Simulation summary

1. GeSi3O8 (P2/m, monoclinic), neutral Si monovacancy (VSi) (site 1 of 2), 48 atoms per supercell: TPSS (remark: doubtful: the moment doesn't fit the electron count, so bands are partly filled on this k-mesh) net spin magnetization integrated over the cell 3.317 μB, maximum spin magnetic moment on a single atom 0.390 μB
2. InGaSe2 (P-6m2, hexagonal), Cd-for-Ga substitution (CdGa), 1 of 8 replaced: PBE+D3 (remark: doubtful) net spin magnetization integrated over the cell 0.000 μB, maximum spin magnetic moment on a single atom 0.000 μB
3. tetragonal silver indium diselenide, Sn-for-In substitution (SnIn), 1 of 8 replaced: LDA (remark: doubtful) net spin magnetization integrated over the cell 0.484 μB, maximum spin magnetic moment on a single atom 0.093 μB
4. monoclinic yttrium niobate, Zr-for-Nb substitution (ZrNb), 1 of 4 replaced: PBEsol (remark: doubtful: the moment doesn't fit the electron count, so bands are partly filled on this k-mesh) net spin magnetization integrated over the cell 0.889 μB, maximum spin magnetic moment on a single atom 0.156 μB
5. Ca3AsCl3 (Pm-3m), O substituting for Cl, 1 in 12: PBEsol (remark: doubtful) net spin magnetization integrated over the cell 0.289 μB, maximum spin magnetic moment on a single atom 0.024 μB
6. HfSi2N4 (Cc, monoclinic), O-for-N substitution (ON) (site 1 of 4), 1 of 16 replaced: RPBE (remark: doubtful) net spin magnetization integrated over the cell 0.027 μB, maximum spin magnetic moment on a single atom 0.003 μB
7. HfGe2SiO8 (P2, monoclinic), neutral Ge monovacancy (VGe) (site 2 of 2), 24 atoms per supercell: PBE net spin magnetization integrated over the cell 4 μB, maximum spin magnetic moment on a single atom 0.541 μB
8. MgZn2O3 (R3), neutral Zn vacancy (site 2 of 2), 24-atom cell: revTPSS net spin magnetization integrated over the cell 1.92 μB, maximum spin magnetic moment on a single atom 0.324 μB
9. LiMnF3 (R-3, rhombohedral), Cd-for-Li substitution (CdLi), 1 of 8 replaced: PBEsol net spin magnetization integrated over the cell 0.926 μB, maximum spin magnetic moment on a single atom 4.533 μB
10. TaNbO5 (P2_1/m, monoclinic), N-for-O substitution (NO) (next to 1 Nb and 1 Ta), 1 of 20 replaced: r2SCAN net spin magnetization integrated over the cell 1 μB, maximum spin magnetic moment on a single atom 0.588 μB
11. NaMnAs (P4/nmm), Zn substituting for Mn, 1 in 8: LDA+U net spin magnetization integrated over the cell 5.001 μB, maximum spin magnetic moment on a single atom 4.293 μB
12. CdInAlO4 (Imma, orthorhombic), neutral Al monovacancy (VAl), 28 atoms per supercell: PBEsol net spin magnetization integrated over the cell 3 μB, maximum spin magnetic moment on a single atom 0.411 μB
13. CuAlCr4S8 (I-4m2, tetragonal), Cd-for-Cr substitution (CdCr), 1 of 8 replaced: r2SCAN net spin magnetization integrated over the cell 20 μB, maximum spin magnetic moment on a single atom 2.769 μB
14. calcite-type nickel(II) carbonate, Cu-for-Ni substitution (CuNi), 1 of 8 replaced: PW91 net spin magnetization integrated over the cell 1 μB, maximum spin magnetic moment on a single atom 1.539 μB
15. layered hexagonal aluminum nitride, C-for-N substitution (CN), 1 of 24 replaced: vdW-DF2 net spin magnetization integrated over the cell 1 μB, maximum spin magnetic moment on a single atom 0.387 μB
16. YSc4N5 (R-3m), C substituting for N (site 2 of 3), 1 in 15: HSE06 (remark: doubtful) net spin magnetization integrated over the cell 0.002 μB, maximum spin magnetic moment on a single atom 0.000 μB
17. MgZnO2 (R-3m, rhombohedral), Cu-for-Zn substitution (CuZn), 1 of 7 replaced: LDA net spin magnetization integrated over the cell 1 μB, maximum spin magnetic moment on a single atom 0.590 μB
18. orthorhombic dicalcium silicide, neutral Ca monovacancy (VCa) (3-fold site), 24 atoms per supercell: PBEsol (remark: doubtful: the moment doesn't fit the electron count, so bands are partly filled on this k-mesh) net spin magnetization integrated over the cell 0.530 μB, maximum spin magnetic moment on a single atom 0.040 μB
19. delafossite CuRhO2 (R-3m, rhombohedral), Pd-for-Rh substitution (PdRh), 1 of 7 replaced: LDA+U (remark: doubtful: the moment doesn't fit the electron count, so bands are partly filled on this k-mesh) net spin magnetization integrated over the cell 0.562 μB, maximum spin magnetic moment on a single atom 0.276 μB
20. WMo3S8 (Imm2, orthorhombic), Fe-for-Mo substitution (FeMo) (site 2 of 2), 1 of 6 replaced: PBE net spin magnetization integrated over the cell 2 μB, maximum spin magnetic moment on a single atom 1.929 μB
21. LiAg3I4 (P-43m, cubic), Zn-for-Li substitution (ZnLi), 1 of 4 replaced: PBE (remark: doubtful: the moment doesn't fit the electron count, so bands are partly filled on this k-mesh) net spin magnetization integrated over the cell 0.750 μB, maximum spin magnetic moment on a single atom 0.493 μB
22. zincblende aluminium phosphide, neutral Al self-interstitial (Al_i), 32 atoms per supercell: PBEsol (remark: doubtful: the moment doesn't fit the electron count, so bands are partly filled on this k-mesh) net spin magnetization integrated over the cell 0.774 μB, maximum spin magnetic moment on a single atom 0.015 μB
23. carbon, substitutional F (FC) in a sheet, +3.2% in-plane biaxial strain, 1 in 32 substituted: PBE net spin magnetization integrated over the cell 1 μB, maximum spin magnetic moment on a single atom 0.235 μB
24. AuAgTe4 (P2/c), Mn substituting for Ag, 1 in 4: r2SCAN+rVV10 (remark: doubtful: the moment doesn't fit the electron count, so bands are partly filled on this k-mesh) net spin magnetization integrated over the cell 3.333 μB, maximum spin magnetic moment on a single atom 3.936 μB